Computed values

formula  symmetry  case  method  remark  work function φ [eV]  expt.
(100)-oriented NiMgSi surface  P4/nmm  5.8 Å slab  r2SCAN+rVV10  -  4.4  -
ScSbSe3  -  Cd_Sb center in a sheet, 1 in every 4 substituted  PBEsol  doubtful  6.0  -
Ca2N2I  C2/c  (010) surface, 4.1 Å film  r2SCAN  -  2.5  -
(010)-oriented Al3ZnSr2 surface  Cm  11.7 Å slab  PBEsol  -  3.3  -
Al4PtCo2Ru  -  (11-20) thin film, ~8 Å slab cut parallel to the {110} planes of the cubic parent structure  GAM  -  4.7  -
Mg4In3  Immm  (110) surface, 7.8 Å film  MGGAC  -  3.9  -
(11-20)-oriented Al4CoRhRu2 surface  R3m  6.2 Å slab  r2SCAN  -  4.7  -
(110)-oriented Zn4FeZr5 surface  P4/mmm  9.2 Å slab  r2SCAN+rVV10  -  4.2  -
(100)-oriented AuRh2Zr2 surface  P4/mbm  7.3 Å slab  HISS  doubtful: the cells may differ in a second way, such as a distortion that only some of them made, so their differences needn't come from the stated change  3.8  -
La2Y3  R-3m  (11-20) surface, 3.6 Å film  HSE06  doubtful: the cells may differ in a second way, such as a distortion that only some of them made, so their differences needn't come from the stated change  2.7  -
(110)-oriented CrTa8 surface  I4/mmm  20.6 Å slab  r2SCAN  -  4.9  -
(10-10)-oriented ReB2-type RuB2 surface  -  7.5 Å slab  WC  -  5.0  -
(100)-oriented GaZnCuIr surface  I-4m2  5.7 Å slab  r2SCAN+SOC  -  4.6  -
(110)-oriented AlCr5 surface  P4/mmm  6.1 Å slab  PBEsol  doubtful  4.9  -
NiAl5  P-3m1  (11-20) surface, 4.2 Å film  HSE06  -  4.4  -
(100)-oriented AlInPd2Ba surface  P4/nmm  9.1 Å slab  mBEEF  -  3.4  -
(100)-oriented Ir3Y surface  C2/m  8.6 Å slab  HSE06  -  4.4  -
TiVSnS6  R3  sheet, 2 layers  vdW-DF3-opt1  doubtful: the cells may differ in a second way, such as a distortion that only some of them made, so their differences needn't come from the stated change  6.0  -
Ti3C  Immm  (100) surface, 9.1 Å film  PBEsol  -  3.2  -
(11-20)-oriented AuPd2Pt surface  C2/m  4.2 Å slab  vdW-DF2  -  5.1  -
(001)-oriented Mo3Ge2Si4 surface  I4/mmm  11.9 Å slab  r2SCAN  -  4.6  -
(100)-oriented Rh2O3(II)-type Fe2O3 surface  Pbcn  6.9 Å slab  PBEsol  doubtful  4.7  Fe2O3 (R-3c): work function = 5.4 eV (average for clean surface)
RhNiZn2  Fm-3m  (110) surface, 6.2 Å film  PBEsol  -  4.8  -
Ag8Cu  C2/m  (001) surface, 10.7 Å film  PBEsol  -  4.4  -
(110)-oriented IrSr2Ge surface  Amm2  9.5 Å slab  vdW-DF2  -  3.3  -
(110)-oriented PdRh2Ru surface  P4/mmm  7.6 Å slab  mTASK  -  4.3  -
(100)-oriented UPS surface  P4/nmm  7.4 Å slab  PBEsol+SOC  -  4.0  -
Sc4Ir3Ag  R-3m  (11-20) surface, 4.6 Å film  r2SCAN  -  3.7  -
Pd2Cu2Sn  C2/m  (100) surface, 12.6 Å film  optB88-vdW  -  4.6  -
(11-20)-oriented InAuZr surface  P63/mmc  4.8 Å slab  HSE06  -  4.3  -
Y6CuSe3S2  C2/m  (010) surface, 11.9 Å film  HSE06  -  2.6  -
(110)-oriented RhIrFeSc surface  F-43m  8.7 Å slab  PBEsol  -  4.3  -